DFT results

## NiFeTeO6 (space group P42nm)
r2SCAN+U results
distance between the nearest tellurium and oxygen atoms: 1.90 angstrom
distance between the nearest nickel and oxygen atoms: 1.94 angstrom
distance between the nearest iron and oxygen atoms: 1.97 angstrom

## MgV4O8 (space group Cm)
r2SCAN+U results
main component V_zz of the EFG tensor at Mg: 2.95 ×10²¹ V/m²
η of the EFG at Mg: 0.16
Mg quadrupolar coupling magnitude: 14.2 MHz
position of the highest-frequency peak in the magnesium NQR spectrum: 4.24 MHz